Simulation summary

HSE06 on r2SCAN geometries run on a-InGaZnO₄ (low density, 4.75 g/cc), O atom (bonded to 1 In and 2 Ga; 3.05 Å from the defect) at interstitial H (charge -1; as a hydroxyl; nearest metals Zn at 2.5 Å, In at 2.8 Å, Ga at 2.9 Å, In at 2.9 Å and Ga at 3.5 Å) (remark: such values missed their lab check; a learned potential made the glass; it may ionize in a larger cell; metals trap two of the electrons, and in HSE06 such forms are almost never as stable as charge +1; includes a lasting rearrangement of the glass) finished: C_Q(¹⁷O) = 5.77 MHz